Calculated properties

DFT (PBEsol) run on full-Heusler Ru2TiGe finished: E_form = -0.72 eV per atom
r2SCAN+rVV10 run on alpha-CuN3 finished: E_form = 0.56 eV per atom [experimental value: formation enthalpy 67.2 kcal/mol]
r2SCAN+D4 run on CrB-type YSi in No. 63 finished: E_form = -0.92 eV per atom [experimental value: formation enthalpy -135 kJ/mol (298 K)]
r2SCAN+rVV10, corrected for spin-orbit coupling run on cotunnite-type SnCl2 in Pnma finished: E_form = -1.21 eV per atom [experimental value: formation enthalpy -325.1 kJ/mol (298 K)]
DFT (PBE) run on 1T-ZrSe2 in No. 164 finished: E_form = -1.36 eV per atom
RPBE run on PbBi2S4 in Pnma (remark: it relaxed far from the starting structure) finished: E_form = -0.37 eV per atom
LAK run on Ti3AlC2 MAX phase finished: E_form = -0.80 eV per atom
rev-vdW-DF2 run on La3CuGeSe7 in P63 finished: E_form = -1.44 eV per atom